compound  system  functional  bond length C-H [Å]  bond length C-C [Å]  height above the adsorbate-free surface's top heavy atom [Å]
(101)-oriented α-cristobalite SiO2 with a single-silanol surface concentration of 4.9 × 10¹⁴ cm⁻²  C atom (bonded to 3 H and C; one of 5 alike) of intact adsorbed Nb(OEt)5, surface coverage 0.61 nm⁻²  r2SCAN+rVV10  1.09  1.52  1.3